Formula & Space group & Method & Volume [Å³ per atom] \\
\hline
Ca$_{3}$CdF$_{8}$ & Pm$\bar{3}$m, cubic & DFT (r2SCAN) & 13.3 \\